Calculated properties

N on Si's site near the interface of pseudomorphic Si0.75Ge0.25 on Si(001) (7.9 Å from interface 1 on the Si0.75Ge0.25 side) was studied in DFT (r2SCAN) (remark: one site in one model; shallow levels aren't counted), where its lowest-energy charge state with the Fermi level at the Si0.75Ge0.25 valence band edge equals 0.00 e and its charge state with the lowest formation energy for E_F at the CBM of Si0.75Ge0.25 equals -1 e.

TiBr2* + H* → TiBr* + HBr* on Si/Ti-terminated C54-type TiSi2(131) (a < b < c setting) was studied in harmonic transition-state theory on r²SCAN+rVV10//rev-vdW-DF2 (remark: the same calculation in rev-vdW-DF2 missed its lab check on barriers; no saddle, and the path may rise further), where its log10(k_f/s⁻¹) at 200 °C, per site at unit coverages equals -15.1, its log10(k_f/s⁻¹) at 300 °C, per site at unit coverages equals -10.0, its log10(k_f/s⁻¹) at 400 °C, per site at unit coverages equals -6.4 and its log10(k_rev/s⁻¹) at 300 °C, per site at unit coverages equals 11.1.

Within PBEsol ΔSCF on r²SCAN+rVV10 geometries, a Ru atom (in C7H9Ru; bonded to 5 C, and to O and 3 Ir of the surface) of the adsorbed product of the step Ru(EtCp)2 → Ru(EtCp)* + EtCp* on O-covered Ir(111) (0.25 ML, fcc sites, 2×2) (areal coverage of 0.98 per square nanometer) (remark: its lab check passed, but had no case like this; its calibration, in a metal, may not carry over; the product may have lower forms; less sure for a transition metal in a compound) is found to have a BE(Ru 3d5/2) relative to the Fermi edge with single-line experimental calibration of 279.92 eV.

Within hybrid DFT (HSE06), HfO2, tetragonal, S.G. P42/nmc, cation sites 9.38% Al and 9.38% V (σ = 0, single SQS configuration, Hf26Al3V3O64) (remark: not checked against measurements; the tetragonal cell is distorted, and is tetragonal only on average) is found to have a tr(ε_∞)/3 of 4.43.

Within r²SCAN+rVV10, Ga-doped tetragonal (P42/nmc) ZrO2 with Ga on 6.25% of cation sites and compensating vacancies on 1.56% of O sites (epitaxially strained to the (111) plane of the polar phase at 0% biaxial strain, in its own lowest-energy orientation, single Zr30Ga2O63 SQS) (remark: this method missed its lab check) is found to have an energy relative to the polar o-phase (Pca2_1) film of -3.1 meV per formula unit.

gaseous SnF4(C2H4) (name: (ethylene)tetrafluorotin) was studied in binary-encounter-Bethe (BEB) theory on G0W0 levels//ωB97X-D3(BJ) (remark: not checked against measurements), where its total cross section for ionization by electron impact at 200 eV equals 10.9 Å², its total cross section for ionization by electron impact at 500 eV equals 6.96 Å² and its total cross section for ionization by electron impact at 1000 eV equals 4.36 Å².

V_P near the interface of an Al2O3 layer on the In-terminated InP(001) surface (InP side of interface 1 (upper cation-terminated (001) face, against Al2O3), 8.0 Å deep, coordinated by 4 In) was studied in hybrid DFT (HSE06) (remark: one site in one model), where its net spin magnetic moment in charge state +1 equals 0.00 μ_B and its shortest In–In internuclear distance across the vacancy with defect charge q = +1 equals 3.41 Å.

Within r²SCAN molecular dynamics, the recoil ejection of Br from the surface of rearranged form of bare monoclinic HfO2(001), then modified (O replaced by 2 Br: 0.9 per nm²) (kick along the outward normal to the Br atom, which has 3 Br-Hf bonds to the surface and lies 0.69 Å below the highest atom, 1.06 nm² cell at 0 K, one trajectory after a recoil of 6.328 eV) is found to have an atomic-sphere magnetic moment of the Br at t = 14.59 fs of 0.00 μ_B, an atomic-sphere magnetic moment of the Br at t = 27.07 fs of 0.00 μ_B, an atomic-sphere magnetic moment of the Br at t = 43.81 fs of 0.00 μ_B, an atomic-sphere magnetic moment of the Br at t = 61.81 fs of 0.00 μ_B, an atomic-sphere magnetic moment of the Br at t = 82.81 fs of 0.00 μ_B and an atomic-sphere magnetic moment of the Br at t = 106.81 fs of 0.00 μ_B.

Within rev-vdW-DF2, SiH3Cl on Si-terminated TaSi2(10-12) with 9.2 Cl atoms per nm² preadsorbed (supercell area of 1.53 nm²) (remark: this method missed its lab check on clean surfaces; the surface itself rearranges; the layer rearranges into a lower form than its reference; it may split as it lands; may include a further rebuilding of the surface; the layer is metastable; it binds differently on the clean surface) is found to have a ΔΔE_ads vs. clean surface (positive = weaker binding) of 0.70 eV.

Within RPBE, grain-boundary diffusion of interstitial F along the Σ5 (310)[001] STGB of CsCl-type RuAl (remark: not checked against measurements) is found to have a migration energy along [001] of 0.23 eV, a migration energy along [1-30] of 2.47 eV, a migration barrier along the easiest direction, referenced to bulk of 0.13 eV and a migration barrier in the easiest direction minus the bulk's, plus the segregation energy of -2.49 eV.

Within ωB97X-D3(BJ), the reactant complex (RC) of the protolysis Rh(CH3O)2F4(g) + CH3OH(g) → Rh(CH3O)3F3(g) + HF(g) (S = 3/2) is found to have a H-F bond distance (bond that forms during the reaction) of 1.05 Å and a Mayer bond order of the H–F bond formed in the reaction of 0.65.

Within rev-vdW-DF2, the surface reaction Pt(CH2CHCH2)(ads) + O(ads) → Pt(ads) + CH2CH(CH2)O(ads) on Pt(111) (remark: this method puts whole depositions too far uphill) is found to have an energy change of the surface reaction, each species adsorbed on its own of 0.63 eV.

Within DFT (r2SCAN), an O atom (bonded to 2 In and 2 Zn; 2.49 Å from the defect) at an O vacancy with one H 3.4 Å away (charge -1; as H on metal; the missing O was bonded to 3 In and 1 Zn; the metals nearest to the vacant site are Zn at 1.6 Å, In at 1.9 Å, In at 1.9 Å, In at 2.8 Å and In at 3.4 Å) in amorphous In-Zn oxide (In:Zn = 1:1) (remark: not checked against measurements; a learned potential made the glass; it may ionize in a larger cell; metals trap two of the electrons, and in HSE06 such forms are almost never as stable as charge +1; without the cell's charged background, about 0.2 eV higher per unit of positive charge; with the core hole its sign may differ) is found to have an initial-state O 1s core-level binding energy shift relative to the O average in the defect-free film of 0.04 eV and a ΔE_B(O 1s, initial state) with respect to the same site in the defect-free cell of 0.33 eV.

AlI3_ads + CuI_ads → AlI4_ads + Cu_ads on mixed Al/Cu-terminated η2-CuAl(001) (b < c < a) was studied in optB88-vdW//rev-vdW-DF2 (remark: the same calculation in rev-vdW-DF2 missed its lab check; only an estimate, as no saddle converged; further bonds break past the saddle), where its activation barrier from reactants adsorbed at infinite separation equals 1.02 eV.

W-site Si at an edge dislocation with b ∥ ⟨100⟩ in tungsten [Im-3m] (slip vector ⟨100⟩ on (011), line sense along ⟨011⟩, one defect per 8.9 Å of dislocation length) was studied in RPBE on PBEsol geometries (remark: the same calculation in r2SCAN missed its lab check), where its dislocation binding energy E_b (E_b > 0 means attraction) equals 2.32 eV.

a 3-atom Sb cluster on the β-Si3N4(10-10) surface terminated by 4.5 NH2 and 4.5 NH per nm² (lowest-energy structure found, unreacted with the surface) was studied in DFT (PBEsol) (remark: the same calculation in r2SCAN+rVV10 missed its lab check; may include a change of the surface itself), where its E_(N−1) + E_1 − E_N (adsorbed clusters and isolated adatom) equals 2.47 eV.

A Ga atom (bonded to 4 O; 3.74 Å from the defect) at an O vacancy (charge +2; the missing O was bonded to 3 Ga; nearest metals Ga at 1.6 Å, Ga at 2.5 Å, Ga at 2.7 Å, Ga at 3.2 Å and Ga at 3.3 Å) in amorphous Ga2O3 was studied in DFT (r2SCAN) (remark: not checked against measurements; a learned potential made the glass; without the cell's charged background, about 0.2 eV higher per unit of positive charge; with the core hole its sign may differ), where its initial-state Ga 1s core-level binding energy shift relative to the Ga average in the defect-free film equals 0.30 eV and its ΔE_B(Ga 1s, initial state) with respect to the same site in the defect-free cell equals 0.30 eV.

an intermediate of the gas-phase ligand exchange Ta((CH3)3CN)(N(CH3)2)3 + SiH2Cl2 → Ta((CH3)3CN)(N(CH3)2)2Cl + SiH2ClN(CH3)2 (singlet, with both the old and the new bonds) was studied in r²SCAN-D4//ωB97X-D3(BJ) (remark: not checked against measurements), where its enthalpy minus the summed enthalpies of the isolated reactants, all at 298 K equals -36.0 kJ/mol.

Sc at the Si position (ScSi) in molybdenum disilicide [I4/mmm] was studied in DFT (r2SCAN) (remark: not checked against measurements; may not be converged with the cell's size), where its solution energy of Sc relative to bulk Sc and bulk Si equals 1.09 eV.

Within rev-vdW-DF2, the band of the O-H stretch of OH bonded to two Zn (one mode per cell) at the reacting site before the step O-H* + TiCl4 → O-TiCl3* + HCl on amorphous InGaZnO4 with a surface OH density of 6.9 nm⁻² (1.2 nm² surface cell) (remark: one small patch, and a learned potential made the glass) is found to have an average length of the stretching bonds of 0.982 Å.

Within hybrid DFT (HSE06), Al,P-codoped polar orthorhombic Hf0.5Zr0.5O2 (Pca2₁) with 3.12% Al and 3.12% P on the cation sites (σ = 0, single SQS configuration, Hf15Zr15AlPO64) (remark: not checked against measurements) is found to have a unit-cell edge length a of 5.291 Å, a unit-cell dimension along the b axis of 5.045 Å and a c-axis length of 5.064 Å.

An F atom (in F2N; bonded to N; one of 2 alike) of reacted NF3 (split into F2N (on As) and F (on Ga and In)) on bare In0.5Ga0.5As(110) surface (areal coverage of 0.69 per square nanometer) was studied in PBEsol ΔSCF on r²SCAN+rVV10 geometries (remark: not checked against measurements; the alloy is an ordered stand-in; other products may be lower; less sure, as electrons probably drifted into a level that the hole pulls down), where its F 1s XPS chemical shift referenced to the F atom bonded to N in the free NF3 molecule equals -4.32 eV.

Within HSE06 on r²SCAN geometries, interstitial oxygen at an a-type threading edge dislocation (TED) in silicon carbide [P6_3mc] (4H polytype, b = 1/3⟨11-20⟩, line direction [0001], slip plane (1-100), lowest-energy core found, defect spacing 10.1 Å along the line) (remark: not checked against measurements) is found to have a thermodynamically stable defect charge state at the core, midgap Fermi level of 1 e, a thermodynamically stable defect charge state in bulk, midgap Fermi level of 0.00 e, a charge transition level ε(+2/+1) at the dislocation core, relative to the bulk VBM of 1.15 eV, a charge transition level ε(+1/0) at the dislocation core, relative to the bulk VBM of 1.75 eV and a Fermi level above the bulk VBM at which the defect in the bulk changes between charge states 0 and -2 of 2.49 eV.

Within r²SCAN molecular dynamics, the recoil ejection of InF from the surface of fluorinated cubic bixbyite In2O3(111) with 3.4 bridging F/nm² (outward-normal kick to the whole InF group incl. shared ligands, 3 In-O, 2 In-F and 2 F-In bonds to the surface, In 1.50 Å below the highest atom, 1.78 nm² cell, 0 K, one trajectory, 12.94 eV recoil, departing fragment = kicked atoms plus ligands that stayed on them, minus any that broke away) is found to have a backward pull on the departing fragment at 13.62 fs of 5.20 eV/Å, a backward pull on the departing fragment at 25.08 fs of 5.15 eV/Å, a backward pull on the departing fragment at 40.47 fs of 4.27 eV/Å, a backward pull on the departing fragment at 57.73 fs of 3.85 eV/Å, a backward pull on the departing fragment at 80.47 fs of 2.47 eV/Å and a backward pull on the departing fragment at 107.47 fs of 1.57 eV/Å.